Computed values

[r2SCAN+rVV10] Ca2AcSnN (P4/mmm): real part of the dielectric function at 633 nm = 10, Im(ε) at 633 nm = 7.9
[r2SCAN] Sc2Rh5CuB2 (P4/mbm): real part of the dielectric function at 633 nm = 2.0, Im(ε) at 633 nm = 23
[r2SCAN] Na6Au2Ga (R-3m): real part of the dielectric function at 633 nm = -5.6, Im(ε) at 633 nm = 6.8
[r2SCAN] Sr2Rh3PtSn4 (P-4m2): real part of the dielectric function at 633 nm = -6.5, Im(ε) at 633 nm = 11
[r2SCAN] WPd2Cu (P4/mmm): real part of the dielectric function at 633 nm = -0.89, Im(ε) at 633 nm = 27
[r2SCAN] Sr2NiAuAs2 (P-6m2): real part of the dielectric function at 633 nm = 6.6, Im(ε) at 633 nm = 6.7
[r2SCAN] La5In2Si (Pbam): real part of the dielectric function at 633 nm = -1.4, Im(ε) at 633 nm = 21
[r2SCAN] Sr2Cu6ZnAl (C2/m): real part of the dielectric function at 633 nm = -10, Im(ε) at 633 nm = 10
[r2SCAN] TaNiRhPt (I-4m2): real part of the dielectric function at 633 nm = 13, Im(ε) at 633 nm = 20
[r2SCAN] MgPtSi (Pnma): real part of the dielectric function at 633 nm = -6.4, Im(ε) at 633 nm = 19
[r2SCAN] LaRhAs (P-6m2): real part of the dielectric function at 633 nm = -1.7, Im(ε) at 633 nm = 19
[r2SCAN] Ba3Pd4P4 (Pmmm): real part of the dielectric function at 633 nm = 3.7, Im(ε) at 633 nm = 7.2
[r2SCAN] Ba3RhC4 (C2/m): real part of the dielectric function at 633 nm = 7.8, Im(ε) at 633 nm = 9.5
[r2SCAN] ordered CaGa1.5Al0.5 (Cm): real part of the dielectric function at 633 nm = 9.4, Im(ε) at 633 nm = 28
[r2SCAN] Sc5S6 (C2/m): real part of the dielectric function at 633 nm = -0.03, Im(ε) at 633 nm = 1.4
[r2SCAN] Sr2Pd3AuGa4 (P-4m2): real part of the dielectric function at 633 nm = -14, Im(ε) at 633 nm = 11
[r2SCAN] Au5Sn4Sb (R-3m): real part of the dielectric function at 633 nm = -29, Im(ε) at 633 nm = 20
[r2SCAN] MgHfZr2 (R-3m): real part of the dielectric function at 633 nm = 0.73, Im(ε) at 633 nm = 25
[r2SCAN] SmMg2Cu9 (P6_3/mmc): real part of the dielectric function at 633 nm = -14, Im(ε) at 633 nm = 8.8
[r2SCAN] BaMg2AuGa (I4mm): real part of the dielectric function at 633 nm = -10, Im(ε) at 633 nm = 19
[r2SCAN] La3Al2Ge4 (C2/m): real part of the dielectric function at 633 nm = 1.4, Im(ε) at 633 nm = 22
[r2SCAN] TaNbAu4 (Cmmm): real part of the dielectric function at 633 nm = -8.3, Im(ε) at 633 nm = 10
[r2SCAN] CaAg2Ge2 (P4/nmm): real part of the dielectric function at 633 nm = -8.3, Im(ε) at 633 nm = 6.8
[r2SCAN] Cu2Au3 (C2/m): real part of the dielectric function at 633 nm = -9.1, Im(ε) at 633 nm = 8.0
[r2SCAN] Heusler ScPd2Ga: real part of the dielectric function at 633 nm = -5.4, Im(ε) at 633 nm = 6.7
[r2SCAN] YNbCo4B4 (P4/mmm): real part of the dielectric function at 633 nm = 0.57, Im(ε) at 633 nm = 19
[r2SCAN] Zn8Al (I4/mmm): real part of the dielectric function at 633 nm = -15, Im(ε) at 633 nm = 35
[r2SCAN] Ag3Zn (P4/mmm): real part of the dielectric function at 633 nm = -21, Im(ε) at 633 nm = 3.2
[r2SCAN] EuZn (Pm-3m): real part of the dielectric function at 633 nm = -3.3, Im(ε) at 633 nm = 11
[r2SCAN] Y3SnN (Pm-3m): real part of the dielectric function at 633 nm = -0.95, Im(ε) at 633 nm = 8.3
[r2SCAN] Hf4Ti3 (P6_3/m): real part of the dielectric function at 633 nm = 1.7, Im(ε) at 633 nm = 28
[r2SCAN] Sr2NiIn2 (C2/m): real part of the dielectric function at 633 nm = -6.4, Im(ε) at 633 nm = 13